{"compound": "rutile titania", "system": "substitutional Ni impurity at the Ti site (NiTi), charge -2, spin 1, about D2h symmetry, nucleus: Ni with 6 O at 2.04 to 2.05 Å, part of the defect and with the most spin", "method": "PBEsol on HSE06 geometries", "remark": "transition-metal guests' couplings missed their lab check; the orbital term is left out, and may be large", "⁶¹Ni anisotropic hyperfine interaction constant b (A∥ = a + 2b) [MHz]": -5.47}
{"compound": "alpha-Al2O3", "space_group": "R-3c", "system": "Ni on Al's site, charge -2, spin 1/2, about C1 symmetry, nucleus: Ni with 4 O at 1.97 to 2.24 Å, part of the defect and with the most spin", "method": "PBEsol on HSE06 geometries", "remark": "transition-metal guests' couplings missed their lab check; the orbital term is left out, and may be large", "⁶¹Ni anisotropic hyperfine interaction constant b (A∥ = a + 2b) [MHz]": -70.6}
{"compound": "monoclinic zirconium dioxide", "space_group": "P21/c, #14", "system": "substitutional Ni impurity at the Zr site (NiZr), charge +2, spin 1, about C1 symmetry, nucleus: Ni with 6 O at 1.84 to 2.00 Å, part of the defect, 1.92 Å from the atom with the most spin", "method": "PBEsol on HSE06 geometries", "remark": "transition-metal guests' couplings missed their lab check; a lower, rearranged state exists; the orbital term is left out, and may be large", "⁶¹Ni anisotropic hyperfine interaction constant b (A∥ = a + 2b) [MHz]": 2.18}
{"compound": "aluminum nitride", "system": "substitutional Ni impurity at the Al site (NiAl), charge +1, spin 1, about C3v symmetry, nucleus: Ni with 4 N at 1.89 to 1.93 Å, part of the defect and with the most spin", "method": "DD-PBE0 on HSE06 geometries", "remark": "transition-metal guests' couplings missed their lab check; may be spin-contaminated; the orbital term is left out, and may be large", "⁶¹Ni anisotropic hyperfine interaction constant b (A∥ = a + 2b) [MHz]": 27.6}
{"compound": "silicon", "system": "Ni–Zn defect pair (Ni_i–Zn_Si), charge 0, spin 1, about C3v symmetry, nucleus: Ni with 1 Zn at 2.30 Å and 6 Si at 2.48 to 2.59 Å, part of the defect and with the most spin", "method": "r²SCAN on HSE06 geometries", "remark": "transition-metal guests' couplings missed their lab check; the ground state is unsure; the orbital term is left out, and may be large", "⁶¹Ni anisotropic hyperfine interaction constant b (A∥ = a + 2b) [MHz]": -6.35}